Compound; Symmetry; Theory; Bandwidth of hyperbolic dispersion [eV]; Average interband ε₂ between 800 and 2500 nm
tetragonal Ba₂PdPt₃Sb₄; P4̄m2, tetragonal; DFT-r2SCAN; 0.00; 25
orthorhombic Mg₃Ag₃Zn₂; Immm, orthorhombic; DFT-r2SCAN; 0.00; 23
monoclinic In₂SnSbTe₄; P2/m, monoclinic; r²SCAN+rVV10; 0.00; 43
TiNb2Sn; P42/mmc; DFT-r2SCAN; 0.00; 43
tetragonal La₂Ag; I4/mmm, tetragonal; DFT-r2SCAN; 0.00; 34
tetragonal BaPd₄SnP₂; P4/mmm, tetragonal; DFT-r2SCAN; 0.00; 24
orthorhombic ZnGa₃Al₄; Imm2, orthorhombic; DFT-r2SCAN; 0.00; 100
rhombohedral Pt₂Te₂Se; R3̄m, rhombohedral; r²SCAN+rVV10; 0.00; 49
tetragonal Sc₄PdCu₃; P4/mmm, tetragonal; DFT-r2SCAN; 0.00; 19
LaBi3; Cmcm; r²SCAN+rVV10; 0.00; 43
tetragonal V₄MoFe; P4/mmm, tetragonal; DFT-r2SCAN; 0.00; 59
Lu6Ni2Sn; Immm; DFT-r2SCAN; 0.00; 41
trigonal Ti₄Sn₂CO; P3̄m1, trigonal; DFT-r2SCAN; 0.00; 33
monoclinic La₆SeS₅; C2/m, monoclinic; r²SCAN+rVV10; 0.00; 7.0
rhombohedral Y₈PtSe₃S₄; R3̄m, rhombohedral; DFT-r2SCAN; 0.00; 29
orthorhombic ordered Mg₀.₅Zn₀.₅Ga; Cmcm, orthorhombic; DFT-r2SCAN; 0.00; 48
tetragonal Pd₉Sn₂Sb; P4/mmm, tetragonal; DFT-r2SCAN; 0.00; 39
trigonal ZrCuAu₂Zn₂; P3̄m1, trigonal; DFT-r2SCAN; 0.00; 39
orthorhombic La₂YAu₃; Cmmm, orthorhombic; DFT-r2SCAN; 0.00; 34
orthorhombic V₅W₃; Cmmm, orthorhombic; DFT-r2SCAN; 0.00; 25
monoclinic AgIn; C2/m, monoclinic; DFT-r2SCAN; 0.00; 38
trigonal Pd₃PtIn₂Te₆; P3̄m1, trigonal; r²SCAN+rVV10; 0.00; 45
tetragonal RhAuSn₄; P4/mmm, tetragonal; DFT-r2SCAN; 0.00; 34
tetragonal FeCo₄Ir; P4/mmm, tetragonal; DFT-r2SCAN; 0.00; 42
NiAuAl2; P4/mmm; DFT-r2SCAN; 0.00; 17
monoclinic La₂Ag₂Al₃; C2/m, monoclinic; DFT-r2SCAN; 0.00; 40
orthorhombic Ba₄PtAg₃; Pmm2, orthorhombic; DFT-r2SCAN; 0.00; 16
orthorhombic Mg₅Pt₆Au; Immm, orthorhombic; DFT-r2SCAN; 0.00; 28
orthorhombic La₂Pd₅Zn₃; Ibam, orthorhombic; DFT-r2SCAN; 0.00; 37
orthorhombic Sr₂NiIrAl₄; Amm2, orthorhombic; DFT-r2SCAN; 0.00; 34
AgGa9Al2; C2/m; DFT-r2SCAN; 0.00; 64
tetragonal C₈H₄CuN₄NiS₄; P4₂/mmc, tetragonal; r²SCAN+rVV10; 0.23; 1.6